Ag5Al7 intermetallic in P2/m, no. 10, Sn dopant on an Al site (next to 7 Ag and 5 Al), 1 in 14
functional: SevenNet-l3i5 (machine-learned potential)
substitution energy: 0.47 eV

ordered Mo0.25W0.75O2F2 in Imm2, no. 44
functional: r2SCAN+rVV10
remark: doubtful
electron effective mass: 0.82 electron masses

CrPt7 intermetallic in Fm-3m, no. 225, Fe dopant on a Pt site (next to 12 Pt), 3.57% Fe
functional: optB86b-vdW
density of states within about 0.4 eV of the Fermi level: 1.214 states/eV per atom
spin polarisation near the Fermi level: 27.00 %
net spin moment of the cell: 16.95 μB
largest spin moment on one atom: 3.110 μB

Cu2Sn3 intermetallic in P63/mmc, no. 194, (0001)-oriented surface, 18.8 Å film
functional: GGA-PBEsol
work function: 4.27 eV

CrMnIrSi in F-43m, Ni substituting for Si, 1 in 8
functional: r²SCAN
substitution energy: 0.35 eV

titanium iron nitride Ti5FeN6 in C2/m, no. 12, (010)-oriented surface, 8.9 Å film
functional: r²SCAN
remark: not the ground state
work function: 3.26 eV

Mg5MnS6 in C2/m
functional: r²SCAN
largest spin moment on one atom: 4.504 μB

Pd3In intermetallic in Pm-3m, no. 221, (311)-oriented surface, 3.6 Å film
functional: HSE
density of states within about 0.2 eV of the Fermi level: 0.446 states/eV per atom

titanium telluride Ti2Te in I4/mmm, no. 139, (001)-oriented surface, 13.1 Å film
functional: GGA-PBEsol
calculated band gap: 0.00 eV

Mo5Si3 in C2/c, Fe substituting for Si (next to 8 Mo and 2 Si), 1 in 12
functional: r²SCAN
lattice constant a: 10.81 Å
lattice constant b: 9.653 Å
lattice constant c: 4.866 Å
mean distance from the doped site to its 10 nearest neighbours: 2.532 Å
change in volume per atom: -0.271 %

La2Au3ZnGa4 intermetallic in P-4m2, no. 115, Al dopant on a Ga site (site 1 of 3), 1 in 16
functional: HSE
density of states within about 0.4 eV of the Fermi level: 0.364 states/eV per atom

sodium cyanide phase III, P dopant on a N site, 1 in 16
functional: r²SCAN
lattice constant a: 3.681 Å
lattice constant b: 5.477 Å
lattice constant c: 4.836 Å
mean distance from the doped site to its nearest neighbour: 1.580 Å
change in volume per atom: 3.295 %

Fe10CoNi intermetallic in P-1, no. 2
functional: HISS
magnetic moment: 2.61 μB per atom

Cs3FO4Te in P-43m, no. 215, As dopant on an O site, 1 in 16
functional: DD-r2SCANH
calculated gap between filled and empty levels: 2.133 eV
net spin moment of the cell: 1 μB
largest spin moment on one atom: 0.412 μB

MoRu2Ni2 intermetallic in I4mm, no. 107, (110)-oriented surface, 7.4 Å film
functional: v2-sregTM
density of states within about 0.2 eV of the Fermi level: 1.430 states/eV per atom

ruthenium bismuth oxide Ru2BiO6 in P-31m, no. 162, (11-20)-oriented surface, 5.2 Å film
functional: HSE
remark: doubtful: it includes the strain energy of another functional's geometry
surface energy: 0.71 J/m²